With HSE06, we obtain for rock-salt TmN (210) (top layer TmN, then TmN, from the bulk band edges) (remark: 4f levels left out) an electron affinity of 2.82 eV.

Calculations on monoclinic Ga4NbO8 (010) [C2/m, no. 12] (top layer GaO1.5 (out of Ga4NbO8), then Ga3NbO6.5 (out of Ga4NbO8) and Ga4NbO8, from the bulk band edges) with r²SCAN yield an electron affinity of 4.16 eV.

Calculations on rhombohedral MgTi2(PO4)3 (11-26) [R-3c, no. 167] (top layer O (out of 4 O), then 2 O, O (out of P2O), 2 Ti, PO3, half a layer of Mg, 2 P (out of P2O), 3 O (out of 4 O) and O, from the bulk band edges) with HSE06 yield an electron affinity of 4.88 eV.

Calculations on monoclinic Cu2InGaTe2Se2 (20-1) [C2, no. 5] (top layer Te, then CuGa, from the bulk band edges) with HSE06 yield an electron affinity of 4.32 eV.

With r²SCAN, we obtain for rhombohedral Ti2FeNiSb2 (10-11) [R3m, no. 160] (top layer Ni, then Sb, from the bulk band edges) an electron affinity of 3.32 eV.

With HSE06, we obtain for monoclinic C14H12Br2N2Pb (20-1) [C2/c, no. 15] (top layer Br (out of HBr), then H, H, H (out of HBr), PbC14N2H6, HBr, H, H, H, H, HBr and PbC14N2H6, from the bulk band edges) an electron affinity of 3.59 eV.

Calculations on rhombohedral ordered Mg0.5Hg0.5O (11-26) [R-3m, no. 166] (top layer O, then MgHg, from the bulk band edges) with r²SCAN yield an electron affinity of 4.64 eV.

With HSE06, we obtain for monoclinic Sr4AlNbO8 (001) [P21/c, no. 14] (top layer AlO, then O, from the bulk band edges) an electron affinity of 1.01 eV.